DFT results

## gas-phase reaction AlBr3 → AlBr2 + Br
ωB97M-V//PBE0-D3(BJ) results
remark: not checked against measurements
enthalpy of bond dissociation at 298 K: 403.1 kJ mol⁻¹
reaction Gibbs energy, ΔrG, at T = 298 K and p = 1 bar: 361 kJ mol⁻¹
reaction Gibbs energy, ΔrG, at T = 500 K and p = 1 bar: 332 kJ mol⁻¹
reaction Gibbs energy, ΔrG, at T = 700 K and p = 1 bar: 302 kJ mol⁻¹

## non-crystalline In-Zn oxide of metal composition In:Zn = 1:1, O atom (bonded to 3 In and 1 Zn; 2.73 Å from the defect) at an O vacancy holding one H (charge -1; as H on metal; the missing O was bonded to 4 In; nearest metals In at 1.9 Å, In at 2.1 Å, In at 2.3 Å, In at 2.6 Å and Zn at 3.1 Å)
r2SCAN results
remark: such values missed their lab check; a learned potential made the glass; it may ionize in a larger cell; metals trap two of the electrons, and in HSE06 such forms are almost never as stable as charge +1
¹⁷O QCC (C_Q): 1.99 MHz
electric field gradient asymmetry parameter: 0.36

## CaF2 (Fm-3m), interstitial Na, in the lowest form on its migration path
r2SCAN results
remark: not checked against measurements
isotropic elastic dipole in charge state +1 with the Fermi level at the VBM (positive for lattice expansion): 4.9 eV

## XeF2 over Mo(110) half covered by a (2×1) O adlayer in threefold hollows, coverage 0.89 per nm², reacted: split into Xe (unbound) and 2 × F (on Mo), 2 Xe-F bonds opened
r²SCAN+rVV10 results
remark: not checked against measurements
reactive adsorption energy from the gas (negative if exothermic): -7.01 eV

## reaction 9 Mo(s) + SiH(CH3)3(g) → Mo3Si(s) + 3 Mo2C(s) + 5 H2(g)
rev-vdW-DF2 results
remark: not checked against measurements
reaction energy without zero-point or thermal corrections: -0.71 eV
ΔG at 200 °C with each gas at 1 bar: -3.59 eV
ΔG at 300 °C with each gas at 1 bar: -4.00 eV
ΔG at 400 °C with each gas at 1 bar: -4.42 eV

## OH/NH-terminated β-Si3N4(0001) (6.0 OH nm⁻², 6.0 NH nm⁻²), band of the bend of NH bonded to two Si (mixed with the antisymmetric Si-N stretch of NH bonded to two Si; the higher in wavenumber of 2 such; 9 modes per cell), in-plane cell area of 1.5 nm²
rev-vdW-DF2 results
remark: not checked against measurements
out-of-plane IR intensity per cell: 200 km/mol

## HfF4(100) with one added HfF4 unit, reaction Hf* + 4 F* + Sn(acac)2(g) → HfF3(acac)(g) + SnF(acac)(g) at the added Hf atom (originally bonded to 6 F), 1.52 nm² cell
RPBE//r²SCAN+rVV10 results
remark: r2SCAN+rVV10 missed its lab check on which materials etch
energy change of the overall reaction per etched atom: -0.64 eV

## LuPtAl (No. 62), relaxed using the r2SCAN functional, b the shortest axis and c the longest
HSE06 + Boltzmann transport with a constant relaxation time results
remark: the same calculation in r2SCAN missed its lab check on Hall coefficients for a constant mean free path; the mean Hall coefficient's sign depends on the scattering that is assumed
weak-field ordinary Hall coefficient at 295 K with the magnetic field along the a axis: 3.40 ×10⁻¹⁰ m³/C
ordinary Hall coefficient for B ∥ b and ωcτ ≪ 1 at 295 K (RH < 0 for electrons): 3.65 ×10⁻¹⁰ m³/C
ordinary Hall coefficient R0 in the low-field limit (T = 295 K, H ∥ c, negative for electrons): 3.82 ×10⁻¹⁰ m³/C
direction-averaged ordinary low-field Hall coefficient RH at 295 K (negative for electrons): 3.62 ×10⁻¹⁰ m³/C

## loss of one H atom from adsorbed CH3C(CH)O to the Ru(10-15) surface, leaving CH3C(C)O* and H*
r²SCAN+rVV10//rev-vdW-DF2 results
remark: not checked against measurements
reaction energy with each species adsorbed separately: -0.91 eV

## Si0.5Ge0.5(100)-(2×1), with one H on each dimer atom, etch step (*Ge)(*GeH)(*Si)SiF + HF(g) → (*Ge)(*Si)SiF2 + *GeH2 (HF breaking the Si-Ge dimer bond), at a site where one Si atom starts bonded to F at 1.61, Si at 2.36, Ge at 2.39, Ge at 2.45 Å, 1.22 nm² cell
transition-state theory on RPBE//r²SCAN+rVV10 results
remark: r2SCAN+rVV10 missed its lab check on barriers; one random arrangement of the alloy
log10 of the rate of passing over the activation barrier in s⁻¹ per available site, gas reactant at 1 Torr, 25 °C: -18.5
log10 of the rate of passing over the activation barrier in s⁻¹ per available site, gas reactant at 1 Torr, 250 °C: -9.2
log10 of the rate of passing over the activation barrier in s⁻¹ per available site, gas reactant at 1 Torr, 600 °C: -4.1

## gas-phase reaction GeCl4(CO) → GeCl4 + CO
PBE0-D3(BJ) results
remark: a ligand is only loosely held
d(Ge-C) to the leaving ligand in the reactant: 3.814 Å
Σ(Wiberg-Mayer bond orders) to the leaving ligand: 0.00
total Bader charge of the departing ligand in the reactant complex: 0.00 e
De to unrelaxed fragments: 7 kJ mol⁻¹

## otherwise H-covered Ge(001)-2×1, with its top layer of Si, band of the Si-Cl stretch of Cl bonded to Si (one mode per cell) at the reacting site before the step Cl* + H* → HCl(g) (with both atoms from the first of two neighbouring top atoms that aren't dimerised (SiH-Cl and SiH-H); each site atom also has an outer H), in-plane cell area of 2.6 nm²
rev-vdW-DF2 results
harmonic vibrational wavenumber ν̃: 503 cm^-1

## bare Cu(111), ordered monolayer of the amine C6H7N (R-NH2 → RNH2*, R = phenyl), 3.64 molecules per nm², 1 per cell
BEEF-vdW on rev-vdW-DF2 geometries results
remark: not checked against measurements
average reaction energy per adsorbate (uncoated surface and gas as reference, negative = favourable): -0.50 eV
bare-substrate work function: 4.98 eV

## InGaZnO4 (amorphous), In atom (bonded to 4 O and 1 H; to 5 O without the defect; 1.87 Å from the defect) at an O vacancy holding one H (charge +1; as H on metal; the missing O was bonded to 2 In and 2 Zn; nearest metals Zn at 1.9 Å, In at 2.0 Å, In at 2.4 Å, Zn at 2.5 Å and Zn at 3.8 Å)
r2SCAN results
remark: such values missed their lab check, which had only other elements; a learned potential made the glass
¹¹⁵In NQCC (C_Q): 288 MHz
electric field gradient asymmetry parameter: 0.36

## aluminum–tungsten neutral-atom pair in isolation, different orbitals for different spins, lowest state found
scalar-relativistic r²SCAN results
remark: spin-contaminated, so the true ground state's may differ
difference between the numbers of majority- and minority-spin electrons at 0.5 Å: 1
difference between the numbers of majority- and minority-spin electrons at 2.2 Å: 5

## CHCHCCCHC adsorbed on Ir(211)
rev-vdW-DF2 results
total net Bader charge summed over the adsorbate atoms: -0.85 e
change in work function due to adsorption of one adsorbate per 1.09 nm²: -0.68 eV
highest-frequency harmonic mode of the adsorbate: 3025 cm^-1

## reaction Al(Me-amd)Cl* → AlCl* + Me-amd* on Al-terminated RuAl(100), Me-amd: N,N'-dimethylacetamidinate
RPBE//rev-vdW-DF2 results
remark: this method puts whole depositions too far uphill
reaction energy with each species adsorbed separately: -0.13 eV

## amorphous 3:1:1 indium-gallium-zinc oxide, O atom (bonded to 3 In and 1 Zn at 2.01 to 2.27 Å), defect-free, melt-quenched sample 2
r²SCAN with semicore states results
remark: such values missed their lab check; a learned potential made the glass
¹⁷O QCC (C_Q): -1.50 MHz

## the aqueous cleavage of the Si-N bond of Si(NH2)3-NHSiH3 (a cluster model of silicon nitride) by water (helped by ethylenediamine), 3 further explicit waters, etchant at 1 mol/L, associative path
r²SCAN-D4/SMD//B3LYP-D4 results
remark: this method missed its lab check
ΔG(separated reactants → reactant complex) at 25 °C: 13.9 kJ mol⁻¹
G_rel of the 1st TS (forming Si–O bond, 25 °C, zero at separated reactants): 61.9 kJ mol⁻¹
relative free energy ΔG of the adduct IM1 at 25 °C (separated reactants taken as zero): 53.6 kJ mol⁻¹
Gibbs free energy change from the isolated reactants to the second transition state (hydrogen transfer) at 25 °C: 48.9 kJ mol⁻¹
Gibbs energy ΔG of the 2nd intermediate (addition complex) relative to the infinitely separated reactants at 25 °C: 45.7 kJ mol⁻¹
free energy of the H-transfer transition state TS3 relative to the isolated reactants at 25 °C: 41.5 kJ mol⁻¹

## ferroelectric Pca21-phase HfO2 with uncompensated V_O (3.12% of O sites), Hf32O62 cell, single-domain (001) film at 0% equibiaxial strain, index 1 for the long axis and 3 for the direction of polarization with respect to fluorite
LDA results
remark: not checked against measurements
elastic tensor component C44: 95 GPa
elastic tensor component C55: 102 GPa
elastic tensor component C66: 144 GPa

## monoclinic (P21/c) Hf0.5Zr0.5O2 with Mg on 3.12% of the cation sites and compensating vacancies on 1.56% of the O sites, clamped to the polar phase's (111) plane at +3% biaxial strain, in its own lowest orientation, one quasi-random Zr16Hf15MgO63 cell
r²SCAN+rVV10 results
remark: not checked against measurements
shortest axis of the pseudocubic unit cell: 4.985 Å
intermediate pseudocubic lattice parameter: 5.140 Å
largest pseudocubic lattice parameter: 5.339 Å

## an interstitial N2 molecule in amorphous In-Ga-Zn oxide (In:Ga:Zn = 10:1:1), at a site beside a void where it rests at charge 0 as an N2 molecule, with N bonded to Zn at 2.26 Å, and N bonded to no metal, Fermi level at the conduction band minimum, against N2 gas
r2SCAN results
remark: a learned potential made the glass; not checked against measurements; without dispersion; one site in one model
charged-state formation energy (q = 0): 0.39 eV

## α-NbPd3, r2SCAN lattice parameters and atomic positions
r2SCAN results
areal ballistic conductance for transport normal to the (001) plane: 0.452 ×10¹⁵ S/m²
areal ballistic conductance for transport normal to the (100) plane: 0.591 ×10¹⁵ S/m²
areal ballistic conductance for transport normal to the (110) plane: 0.634 ×10¹⁵ S/m²
areal ballistic conductance for transport normal to the (101) plane: 0.564 ×10¹⁵ S/m²
areal ballistic conductance for transport normal to the (111) plane: 0.614 ×10¹⁵ S/m²

## an extra Cl atom in amorphous Ru50Ta50, mean over cells, without zero-point energy
RPBE on rescaled r²SCAN geometries results
remark: not checked against measurements; an unconverged hop may be higher; for H in metallic glasses such barriers are mostly above the measured ones; a learned potential made the glass
per-atom permeation barrier relative to gaseous Cl2: 3.21 eV

## amorphous 1:1:2 indium-gallium-zinc oxide, In atom (bonded to 5 O; 2.77 Å from the defect) at interstitial H (charge +1; as a hydroxyl; nearest metals Zn at 2.6 Å, In at 2.6 Å, In at 2.8 Å, Zn at 2.8 Å and Ga at 3.0 Å)
HSE06 on r²SCAN geometries results
remark: such values missed their lab check, which had only other elements; a learned potential made the glass
¹¹⁵In NQCC (C_Q): 145 MHz

## MnP-type NiSi (Pnma), Mg on Ni's site
PBEsol results
remark: not checked against measurements
trace of the relaxation volume tensor: 9.9 Å^3
strain derivative of the formation energy under tensile biaxial strain in the (001) plane: -133 meV/%
dE_f/dε (uniaxial stress ∥ [100], tensile ε > 0): -33 meV/%

## trimethyl(pyrrolidino)silane adsorbed on bare β-Mo2N(001), molecular adsorption, coverage 0.69 nm⁻²
r²SCAN+rVV10 results
remark: the surface is metastable, as it has a lower form
minimum N-Mo distance between adsorbate N and surface Mo: 2.45 Å
largest change in Si-N bond length on adsorption: 0.079 Å
largest change in C-N bond length on adsorption: 0.049 Å
largest change in C-H bond length on adsorption: 0.012 Å

## N dangling bond (backed by two Si) with O in place of the N near the interface of Si4O5N2 on Si(001), 4.5 Å into the a-Si4O5N2 from interface 2
HSE06 results
remark: one site in one model; shallow levels aren't counted
most stable charge state over the full Si bandgap: 0.00 e

## ion-pair process e⁻ + CHF2CF2CH2F → [CHF2CF2]⁻ + [CH2F]⁺ + e⁻ (gas phase), parent molecule: 1,1,2,2,3-pentafluoropropane
B2GP-PLYP-D3(BJ)//ωB97X-D3(BJ) results
remark: not checked against measurements
thermochemical onset at 0 K: 11.42 eV

## non-crystalline In-Zn oxide of metal composition In:Zn = 1:2, In atom (neighbours O at 2.07, 2.12, 2.16, 2.27 and 2.30 Å; H at 2.06 Å; nearest metal Zn at 3.00 Å; 2.06 Å from the defect) at interstitial H (charge 0; as H on metal; nearest metals Zn at 1.7 Å, In at 2.1 Å, In at 2.5 Å, Zn at 2.9 Å and Zn at 3.0 Å)
r2SCAN results
remark: a learned potential made the glass; the structure isn't a minimum in HSE06; this form is never the stable one in HSE06
atomic s spin population ρs in the PAW sphere: -0.005 electrons
l = 1 projected spin population in the atom's PAW augmentation sphere: -0.001 electrons
local d spin magnetization in the PAW sphere: 0.010 electrons

## alpha-quartz SiO2, complex formed by hafnium at the silicon position and an oxygen vacancy, charge +1, spin 1/2, about C1 symmetry, nucleus: Hf with 3 O at 1.88 Å, part of the defect, 3.02 Å from the atom with the most spin
HSE06 results
remark: this charge is never the stable one
atomic spin population (Voronoi partitioning): 0.286 electrons
s contribution to the site's PAW-sphere spin magnetisation: 0.009 electrons
local p-channel spin population (PAW-sphere projection): 0.015 electrons
d-projected spin magnetization within the atom's PAW sphere: 0.088 electrons

## AlN (wurtzite), Ca content 8.33% and Zr content 8.33% of cation sites, single-domain (0001) epitaxial film, +2% biaxial strain, alloy modeled by one Al40Ca4Zr4N48 SQS
LDA results
remark: not checked against measurements
e33 piezoelectric coefficient: 2.50 C/m²
e31 piezoelectric coefficient: -0.63 C/m²
e15 piezoelectric coefficient: -0.25 C/m²
effective thin-film piezoelectric coefficient e31,f: -1.95 C/m²